{"compound": "Bi2Sr2O2Se3", "space_group": "C2/m", "system": "Ni-on-Bi substitution", "method": "DFT-HSE06", "remark": "further charges may be stable", "trap level E_t − E_v (1-/2-) [eV]": 1.55, "trap depth E_c − E_t (1-/2-) [eV]": 0.14}
{"compound": "C4H16I4N2O2Pb", "space_group": "P2_1/c", "system": "(010) surface, outermost layer H, subsurface HI, from the bulk band edges", "method": "r2SCAN+rVV10", "VBM depth below vacuum [eV]": 5.66}
{"compound": "C54 titanium disilicide", "space_group": "Fddd", "system": "B hopping between interstitial positions", "method": "DFT-r2SCAN", "migration energy along [1 1 0] [eV]": 1.71, "upper bound on the 3D migration barrier [eV]": 2.00}
{"compound": "LiNbO3-type zinc metatitanate", "space_group": "R3c", "system": "O vacancy, in the growth that favours it most", "method": "r2SCAN with HSE06 band edges", "ΔH_f (E_F = E_VBM + E_g/2) [eV]": 0.21}
{"compound": "ZnMgPN3", "space_group": "Cmc21", "system": "random alloy", "method": "DFT-HSE06", "computed band-gap energy [eV]": 4.55}
{"compound": "Al23V4", "space_group": "P6_3/mmc", "system": "(0001) surface, outermost layer 3 Al, subsurface V", "method": "DFT-r2SCAN", "work function [eV]": 4.30}
{"compound": "TiAl2", "space_group": "I41/amd", "system": "(101) surface, ending in Al over Al, Al and Ti", "method": "DFT-r2SCAN", "work function [eV]": 4.20}
{"compound": "Zr0.762Ti0.238Te2", "space_group": "P-3m1", "system": "configurationally random alloy", "method": "r2SCAN+rVV10", "heat of mixing [meV/atom]": 9.5, "regular-solution interaction parameter [eV per shared site]": 0.157, "density ρ [g/cm^3]": 6.19, "volume expansion relative to Vegard's rule [%]": 0.0}
{"compound": "Gd1.5Y1.5GaO6", "space_group": "Cmc2_1", "system": "configurationally random alloy", "method": "DFT-r2SCAN", "formation energy from the elements [eV/atom]": -3.40}
{"compound": "Ag2CdSiSe3S", "space_group": "Cm", "system": "Co on Cd's site, in the growth that favours it most", "method": "r2SCAN+rVV10 with HSE06 band edges", "remark": "further charges may be stable", "formation energy in the 0 charge state with the Fermi level at the valence band maximum [eV]": 0.53, "formation energy in the -1 charge state with the Fermi level at the valence band maximum [eV]": 1.66}
{"compound": "HfZrO4", "system": "Mg migration by the interstitial mechanism, ordered ferroelectric, charge +2", "method": "DFT-r2SCAN", "remark": "this method missed its lab check", "migration energy along the [1 0 0] direction [eV]": 2.37}
{"compound": "U2N2Se", "space_group": "P-3m1", "system": "(10-10) surface, outermost layer half a plane of Se, subsurface UN", "method": "DFT-r2SCAN", "outward relaxation of surface Se atoms relative to the slab center [Å]": 0.01}